First-principles data

| Formula | Symmetry | Case | Theory | Remark | Result |
|---|---|---|---|---|---|
| β-Si3N4(0001) with 6.0 surface NH2 and 6.0 surface NH species per square nanometre | - | reaction N-Hf(NH2)2(NMe2)* + NH3 → N-Hf(NH2)3* + HNMe2 (co-reactant's ligand exchange; following N-H* + Hf(NMe2)4 → N-Hf(NMe2)3* + HNMe2 and then N-Hf(NMe2)3* + NH3 → N-Hf(NH2)(NMe2)2* + HNMe2 and then N-Hf(NH2)(NMe2)2* + NH3 → N-Hf(NH2)2(NMe2)* + HNMe2; the grafted Hf is bonded to one N, one NH and one NH2 of the surface), cell cross-section 1.50 nm² parallel to the surface | r²SCAN+rVV10 | - | Hf–N distance for the bond formed in the reaction, in the product 2.03 Å |
| reaction W(cyclo[CCHCHCHCHCH])(C6H6)* → W(C6H6)* + cyclo[CCHCHCHCHCH]* on Si-terminated tetragonal WSi2(112) | - | - | optB88-vdW//rev-vdW-DF2 | the same calculation in rev-vdW-DF2 missed its lab check | Ea from the adsorbed reactant 0.14 eV |
| gas-phase ion-pair formation e⁻ + In(allyl)Me2 → In(allyl)Me⁺ + CH3⁻ + e⁻ | - | - | ωB97M-V//ωB97X-D3(BJ) | not checked against measurements | 0 K thermochemical threshold energy 8.53 eV |
| SiH(NMe2)3 adsorbed on bare Cu2O(111) | - | molecularly adsorbed at 0.81 per nm² | r²SCAN+rVV10 | at best metastable, as a reacted form is lower in r2SCAN+rVV10 | shortest N-Cu bond length between adsorbate and surface 1.96 Å; largest change in Si-N bond length on adsorption 0.099 Å; largest change in C-N bond length on adsorption 0.046 Å; largest change in Si-H bond length on adsorption -0.020 Å |
| SiMe3Cl adsorbed on hydroxylated wurtzite ZnO(0001), with 5.6 bridging OH per nm² | - | molecularly adsorbed at 0.92 per nm² | rev-vdW-DF2//r²SCAN+rVV10 | not checked against measurements; the slab has an unscreened polarization field; at best metastable, as a reacted form is lower in r2SCAN+rVV10 | adsorption energy, defined as E(adsorbate/surface) − E(surface) − E(free adsorbate) -0.47 eV |
| gaseous SiBrI⁻ | - | doublet, anion of: bromoiodosilylene | ωB97X-D3(BJ) | - | ZPVE 0.044 eV |
| HF2⁻-mediated Ge–Si bond scission in the SiGe model cluster GeH2(SiH3)-SiH3 in water | - | 3 additional explicit water molecules, 1 M etchant, direct pathway without adduct formation | PBE0-D3(BJ)/SMD//B3LYP-D4 | this method missed its lab check | ΔG(separated reactants → reactant complex) at 25 °C 29.3 kJ/mol; activation free energy with respect to the isolated reactants at 25 °C (Ge–Si scission with Ge–F formation and H transfer) 165.5 kJ/mol; ΔG of the product complex vs. separated reactants (25 °C) 50.9 kJ/mol |
| AlMe3 adsorbed on TiN(111), with a full layer of F in the places of the next N | - | molecularly adsorbed at 1.08 per nm² | rev-vdW-DF2 | not checked against measurements; an idealized termination; counts from the monomer, though the vapour can be largely dimers | adsorption energy, defined as E(adsorbate/surface) − E(surface) − E(free adsorbate) -0.42 eV |
| diamond-cubic Ge | #227 | diffusion of Ge-site Se via Ge vacancies, path: the lowest for long-range travel, charge -2 | DFT-r2SCAN | this method missed its lab check | activation energy for migration under hydrostatic strain, volume change -1.5% 1.271 eV; activation energy for migration under hydrostatic strain, volume change +1.5% 1.310 eV; migration energy at -2% biaxial strain in the (001) plane for the most favorable orientation 1.233 eV; migration energy at +2% biaxial strain in the (001) plane for the most favorable orientation 1.316 eV; lowest migration barrier over all orientations with uniaxial stress along [110] giving -1% strain 1.264 eV; lowest migration barrier over all orientations with uniaxial stress along [110] giving +1% strain 1.276 eV |
| neutral aqueous hydrolysis of Si(OH)3-F at the Si–F bond | - | microsolvated by 3 additional waters, in pure water, associative channel | r²SCAN-D4/SMD//B3LYP-D4 | this method missed its lab check | ΔG(separated reactants → reactant complex) at 25 °C 1.6 kJ/mol; Gibbs free energy of the first transition state (Si-O bond formation and 2 H transfers) relative to the separated reactants at 25 °C 45.3 kJ/mol; ΔGIM relative to the sum of the isolated reactants (adduct intermediate, T = 25 °C) 34.3 kJ/mol; ΔG of TS2 vs. separated reactants (Si–F cleavage, 25 °C) 66.4 kJ/mol; ΔG of the product complex vs. separated reactants (25 °C) 18.5 kJ/mol |
| low-density a-InGaZnO4 (ρ = 4.75 g/cm³) | - | O atom (bonded to 2 In and 1 Ga; 3.64 Å from the defect) at an O vacancy holding two H (charge +2; as one H on metal and a hydroxyl; the missing O was bonded to 1 Ga and 2 Zn; nearest metals Ga at 1.8 Å, Zn at 2.5 Å, Zn at 2.8 Å, In at 3.1 Å and Ga at 3.7 Å) | DFT-r2SCAN | such values missed their lab check; a learned potential made the glass; the sign means little, as η is near 1 | NQCC C_Q for ¹⁷O -3.56 MHz; ηQ 0.92 |
| the reaction BF3* → BF2* + F* on Ru(0001) | - | - | RPBE//rev-vdW-DF2 | - | TS energy vs. gas-phase reactant 1.16 eV |